Computed values

* trigonal LaY2P3 (P-3m1, No. 164): r2SCAN meta-GGA interband contribution to ε2 at 0.5 eV 0.50, interband contribution to ε2 at 0.75 eV 6.9, interband contribution to ε2 at 1 eV 9.9, interband contribution to ε2 at 1.25 eV 9.6, interband contribution to ε2 at 1.5 eV 9.5, interband contribution to ε2 at 2 eV 9.3
* tetragonal Y5Bi4P (I4/m, No. 87): r2SCAN+rVV10 interband contribution to ε2 at 0.5 eV 5.1, interband contribution to ε2 at 0.75 eV 3.1, interband contribution to ε2 at 1 eV 11, interband contribution to ε2 at 1.25 eV 15, interband contribution to ε2 at 1.5 eV 13, interband contribution to ε2 at 2 eV 12
* Y2Sc2BCl5 (C2/m): r2SCAN meta-GGA interband contribution to ε2 at 0.5 eV 3.4, interband contribution to ε2 at 0.75 eV 0.99, interband contribution to ε2 at 1 eV 0.69, interband contribution to ε2 at 1.25 eV 1.0, interband contribution to ε2 at 1.5 eV 3.5, interband contribution to ε2 at 2 eV 6.9
* tetragonal Ba4PtAu (P4/mmm, No. 123): r2SCAN meta-GGA interband contribution to ε2 at 3 eV 3.5, interband contribution to ε2 at 5 eV 5.5
* monoclinic Ti6Ni2N (C2/m, No. 12): r2SCAN meta-GGA interband contribution to ε2 at 3 eV 15, interband contribution to ε2 at 5 eV 7.7
* AgSn2SbTe4 (P2/m): r2SCAN+rVV10 interband contribution to ε2 at 3 eV 15, interband contribution to ε2 at 5 eV 3.2
* hexagonal CuIn3Ga3Ge2 (P-62m, No. 189): r2SCAN meta-GGA interband contribution to ε2 at 0.5 eV 176, interband contribution to ε2 at 0.75 eV 106, interband contribution to ε2 at 1 eV 97, interband contribution to ε2 at 1.25 eV 70, interband contribution to ε2 at 1.5 eV 58, interband contribution to ε2 at 2 eV 31
* rhombohedral Ca4Au2Ge (R-3m, No. 166): r2SCAN meta-GGA interband contribution to ε2 at 0.5 eV 38, interband contribution to ε2 at 0.75 eV 36, interband contribution to ε2 at 1 eV 26, interband contribution to ε2 at 1.25 eV 26, interband contribution to ε2 at 1.5 eV 23, interband contribution to ε2 at 2 eV 19
* tetragonal BaIn4Sn3 (P4/mmm, No. 123): r2SCAN meta-GGA interband contribution to ε2 at 0.5 eV 46, interband contribution to ε2 at 0.75 eV 39, interband contribution to ε2 at 1 eV 37, interband contribution to ε2 at 1.25 eV 27, interband contribution to ε2 at 1.5 eV 23, interband contribution to ε2 at 2 eV 21
* orthorhombic germanium monosulfide (GeS) (Amm2, No. 38): r2SCAN+rVV10 interband contribution to ε2 at 3 eV 17, interband contribution to ε2 at 5 eV 11
* monoclinic MgPt3B (C2, No. 5): r2SCAN meta-GGA interband contribution to ε2 at 3 eV 14, interband contribution to ε2 at 5 eV 7.3
* orthorhombic BaCu2Zn (Pmmn, No. 59): r2SCAN meta-GGA interband contribution to ε2 at 3 eV 5.0, interband contribution to ε2 at 5 eV 3.8
* trigonal SrLaTe2 (P-3m1, No. 164): r2SCAN+rVV10 interband contribution to ε2 at 0.5 eV 18, interband contribution to ε2 at 0.75 eV 31, interband contribution to ε2 at 1 eV 2.7, interband contribution to ε2 at 1.25 eV 1.4, interband contribution to ε2 at 1.5 eV 1.6, interband contribution to ε2 at 2 eV 2.4
* tetragonal NbPd12Zn3 (P4/mmm, No. 123): r2SCAN meta-GGA interband contribution to ε2 at 0.5 eV 80, interband contribution to ε2 at 0.75 eV 72, interband contribution to ε2 at 1 eV 39, interband contribution to ε2 at 1.25 eV 33, interband contribution to ε2 at 1.5 eV 35, interband contribution to ε2 at 2 eV 27
* orthorhombic Ni5PdAl6 (Cmmm, No. 65): r2SCAN meta-GGA interband contribution to ε2 at 3 eV 14, interband contribution to ε2 at 5 eV 8.4
* orthorhombic Sc4AgAl3 (Pmmm, No. 47): r2SCAN meta-GGA interband contribution to ε2 at 3 eV 11, interband contribution to ε2 at 5 eV 6.6
* GdAl2 (Fd-3m): r2SCAN meta-GGA interband contribution to ε2 at 0.5 eV 51, interband contribution to ε2 at 0.75 eV 51, interband contribution to ε2 at 1 eV 33, interband contribution to ε2 at 1.25 eV 29, interband contribution to ε2 at 1.5 eV 32, interband contribution to ε2 at 2 eV 23
* rhombohedral BaMg4AgZn2 (R-3m, No. 166): r2SCAN meta-GGA interband contribution to ε2 at 0.5 eV 69, interband contribution to ε2 at 0.75 eV 57, interband contribution to ε2 at 1 eV 38, interband contribution to ε2 at 1.25 eV 30, interband contribution to ε2 at 1.5 eV 26, interband contribution to ε2 at 2 eV 24
* tetragonal Co3PtAl4 (P4/mmm, No. 123): r2SCAN meta-GGA interband contribution to ε2 at 3 eV 11, interband contribution to ε2 at 5 eV 8.2
* rhombohedral NiRhO2 (R-3m, No. 166): r2SCAN+U interband contribution to ε2 at 3 eV 5.4, interband contribution to ε2 at 5 eV 3.6
* tetragonal CaY2As2 (P4/mbm, No. 127): r2SCAN meta-GGA interband contribution to ε2 at 3 eV 7.7, interband contribution to ε2 at 5 eV 9.3
* tetragonal YTaIr2Al (I-4m2, No. 119): r2SCAN meta-GGA interband contribution to ε2 at 0.5 eV 52, interband contribution to ε2 at 0.75 eV 58, interband contribution to ε2 at 1 eV 33, interband contribution to ε2 at 1.25 eV 20, interband contribution to ε2 at 1.5 eV 19, interband contribution to ε2 at 2 eV 15
* monoclinic Ni3Sb2Se2 (C2/m, No. 12): r2SCAN meta-GGA interband contribution to ε2 at 0.5 eV 59, interband contribution to ε2 at 0.75 eV 38, interband contribution to ε2 at 1 eV 35, interband contribution to ε2 at 1.25 eV 31, interband contribution to ε2 at 1.5 eV 26, interband contribution to ε2 at 2 eV 19
* trigonal BaCaCu2Zn2 (P-3m1, No. 164): r2SCAN meta-GGA interband contribution to ε2 at 3 eV 6.4, interband contribution to ε2 at 5 eV 4.0
* tetragonal CaIrSn (P4/nmm, No. 129): r2SCAN+rVV10 interband contribution to ε2 at 0.5 eV 16, interband contribution to ε2 at 0.75 eV 5.0, interband contribution to ε2 at 1 eV 12, interband contribution to ε2 at 1.25 eV 21, interband contribution to ε2 at 1.5 eV 21, interband contribution to ε2 at 2 eV 16
* tetragonal ScNi4Al8 (I4/mmm, No. 139): r2SCAN meta-GGA interband contribution to ε2 at 3 eV 17, interband contribution to ε2 at 5 eV 12
* orthorhombic V2CrRu3 (Cmmm, No. 65): r2SCAN meta-GGA interband contribution to ε2 at 3 eV 33, interband contribution to ε2 at 5 eV 12
* cubic Zr4N (Pm-3m, No. 221): r2SCAN meta-GGA interband contribution to ε2 at 0.5 eV 42, interband contribution to ε2 at 0.75 eV 35, interband contribution to ε2 at 1 eV 38, interband contribution to ε2 at 1.25 eV 28, interband contribution to ε2 at 1.5 eV 24, interband contribution to ε2 at 2 eV 21
* CaAgGa2 (Cmcm): r2SCAN meta-GGA interband contribution to ε2 at 0.5 eV 35, interband contribution to ε2 at 0.75 eV 42, interband contribution to ε2 at 1 eV 42, interband contribution to ε2 at 1.25 eV 28, interband contribution to ε2 at 1.5 eV 28, interband contribution to ε2 at 2 eV 19
* hexagonal La2Pd6Ge3 (P-62m, No. 189): r2SCAN meta-GGA interband contribution to ε2 at 0.5 eV 44, interband contribution to ε2 at 0.75 eV 41, interband contribution to ε2 at 1 eV 33, interband contribution to ε2 at 1.25 eV 26, interband contribution to ε2 at 1.5 eV 24, interband contribution to ε2 at 2 eV 20
* tetragonal VCr3Al2 (P4mm, No. 99): r2SCAN meta-GGA interband contribution to ε2 at 0.5 eV 10, interband contribution to ε2 at 0.75 eV 16, interband contribution to ε2 at 1 eV 17, interband contribution to ε2 at 1.25 eV 21, interband contribution to ε2 at 1.5 eV 22, interband contribution to ε2 at 2 eV 22
* Ca2In8Bi (P4/mmm): r2SCAN meta-GGA interband contribution to ε2 at 0.5 eV 128, interband contribution to ε2 at 0.75 eV 91, interband contribution to ε2 at 1 eV 65, interband contribution to ε2 at 1.25 eV 45, interband contribution to ε2 at 1.5 eV 31, interband contribution to ε2 at 2 eV 18